According to r²SCAN50+SOC, MgY2SiO6 (R-3) has a calculated minimum vertical band gap of 10.49 eV.